r2SCANh run on Zn16Ti7SiO32 (space group C2/m, no. 12) finished: calculated band gap = 2.86 eV
HSE run on BaCu2Te2 (space group Pnma) finished: calculated band gap = 1.24 eV
r²SCAN run on TcNi2 (space group Immm, no. 71) finished: calculated band gap = 0.00 eV
HSE run on Al2VO5 (space group Cmcm, no. 63) finished: calculated band gap = 2.25 eV
r²SCAN run on Y3Ag4Al4 (space group Immm, no. 71) finished: calculated band gap = 0.00 eV
r2SCAN+rVV10 run on CuPt-ordered GaAlAs2 finished: calculated band gap = 1.35 eV
HSEsol run on Pb3SnTe4 (space group P4/mmm) (remark: without spin-orbit coupling) finished: calculated band gap = 0.54 eV
HSE run on Nb7Si8O28(AsO4) (space group Fmm2) finished: calculated band gap = 0.39 eV
HSE run on K2MgSnTe4 (space group I-42m) finished: calculated band gap = 1.75 eV
HSE run on LuAcO3 (space group Pnma, no. 62) finished: calculated band gap = 5.77 eV
r²SCAN run on Fe4Pt5Zn (space group P4/mmm) finished: calculated band gap = 0.00 eV
HSE run on GaAlAsP (space group R3m, no. 160) finished: calculated band gap = 2.10 eV
HSE run on BaGaN (space group C2/m, no. 12) finished: calculated band gap = 0.00 eV
r2SCAN+rVV10 run on ZnXe7I8F56 (space group C2/m) finished: calculated band gap = 3.65 eV
HSE run on RbLiMoO4 (space group Cc, no. 9) finished: calculated band gap = 6.16 eV
DD-r2SCANH with spin-orbit coupling run on Mg3TeSe2 (space group Cc) finished: calculated band gap = 3.96 eV